Simulation summary

* ordered Bi2In0.5Ga0.5SbTe6 (space group Pm, no. 6): LDA (remark: doubtful: the cell and its end members may not have kept one structure) Bi2InSbTe6–Bi2GaSbTe6 mixing energy (Cm endmembers as reference) 6.573 meV atom⁻¹